[r²SCAN] FrRuF6 (R-3m), (11-20) surface, 8.1 Å film: surface energy γ = 0.09 J/m²
[HSE12s] Zr₄SnPN₂ (11-20) (P-6m2, No. 187), 6.7 Å thin film (remark: doubtful: it includes the strain energy of another functional's geometry): surface energy γ = 1.81 J/m²
[DFT-LDA] HfTaC₂ (100) (P4/nmm, No. 129), 9.6 Å thin film (remark: doubtful: it includes the strain energy of another functional's geometry): surface energy γ = 3.96 J/m²
[r²SCAN] Zr₃S (010) (Cmcm, No. 63), 5.0 Å thin film: surface energy γ = 1.83 J/m²
[GGA-PBEsol] CoPt₈ (100) (I4/mmm, No. 139), 16.5 Å thin film: surface energy γ = 2.40 J/m²
[MACE-MPA-0 (machine-learned potential)] alpha-lithium magnesium nitride (110) (F-43m, No. 216), 3.5 Å thin film: surface energy γ = 1.10 J/m²
[r²SCAN] BaNCOI (001) (Pnma, No. 62), 17.7 Å thin film: surface energy γ = 0.34 J/m²
[r²SCAN+rVV10] TiCo4Ge6 (I-42m), (100) surface, 9.1 Å film (remark: doubtful: it includes the strain energy of another functional's geometry): surface energy γ = 1.84 J/m²
[HSE12s] RuRhAlSi (110) (F-43m, No. 216), 8.3 Å thin film (remark: doubtful: it includes the strain energy of another functional's geometry): surface energy γ = 1.85 J/m²
[MACE-MPA-0 (machine-learned potential)] SrNiGe2 (Cmmm), (100) surface, 6.2 Å film: surface energy γ = 0.82 J/m²
[DFT-LDA] TaPd (110) (P4/mmm, No. 123), 3.9 Å thin film (remark: doubtful: it includes the strain energy of another functional's geometry): surface energy γ = 2.64 J/m²
[r²SCAN-L] Pb₄SnSe₅ (100) (C2/m, No. 12), 18.6 Å thin film (remark: doubtful: it includes the strain energy of another functional's geometry): surface energy γ = 0.36 J/m²